First-principles data

[ωB97M-V/SMD//B3LYP-D4 with no outer waters] [Mn(C2H3N3)2(H2O)4]2+ in water, octahedral, sextet, ligand bound by 2 ring N, protonated at ring N ×2; ligand, in any protonation state: 1,2,4-triazole: ε_HOMO = -9.445 eV, LUMO energy level (E_LUMO, potentially a diffuse state) = 0.443 eV, continuum solvation free energy ΔG_solv = -770.2 kJ/mol, dipole moment in the center-of-mass frame = 10.22 D
[ωB97M-V/SMD//B3LYP-D4 with no outer waters] [GeOF2]²⁻ in aqueous solution, trigonal-pyramidal geometry, singlet state: ε_HOMO = -7.611 eV, LUMO energy level (E_LUMO, potentially a diffuse state) = 1.620 eV, continuum solvation free energy ΔG_solv = -966.4 kJ/mol, dipole moment in the center-of-mass frame = 6.02 D
[ωB97M-V/SMD//B3LYP-D4 with no outer waters] [Rh(C3H4N2)(OH)(H2O)4]2+ in water, octahedral, singlet, ligand bound by 1 ring N, protonated at ring N; ligand, in any protonation state: imidazole: ε_HOMO = -9.565 eV, LUMO energy level (E_LUMO, potentially a diffuse state) = 0.069 eV, continuum solvation free energy ΔG_solv = -868.9 kJ/mol, dipole moment in the center-of-mass frame = 2.93 D
[ωB97M-V/SMD//B3LYP-D4 with no outer waters] aqueous-phase [As(C6H4O2)2(OH)2]−, octahedral, singlet, ligand bound by 4 phenolic O; ligand, in any protonation state: catecholate: ε_HOMO = -7.984 eV, LUMO energy level (E_LUMO, potentially a diffuse state) = 0.772 eV, continuum solvation free energy ΔG_solv = -230.6 kJ/mol, dipole moment in the center-of-mass frame = 5.32 D
[ωB97M-V/SMD//B3LYP-D4 with no outer waters] [Hf(C6H10NO4)(OH)(H2O)2] species in an aqueous medium, distorted capped trigonal prismatic, singlet, ligand bound by 2 alcohol O, 1 amine N and 1 carboxyl O; ligand, in any protonation state: bicinate: ε_HOMO = -9.636 eV, LUMO energy level (E_LUMO, potentially a diffuse state) = 0.678 eV, continuum solvation free energy ΔG_solv = -165.7 kJ/mol, dipole magnitude = 10.82 D
[ωB97M-V/SMD//B3LYP-D4 with no outer waters] [Zr(C2H4NO2)(OH)(H2O)4]2+ in water, pentagonal bipyramidal, singlet, ligand bound by 1 O on N and 1 carbonyl O, protonated at amide N; ligand, in any protonation state: acetohydroxamate: ε_HOMO = -9.651 eV, LUMO energy level (E_LUMO, potentially a diffuse state) = 0.377 eV, continuum solvation free energy ΔG_solv = -898.8 kJ/mol, dipole moment in the center-of-mass frame = 13.46 D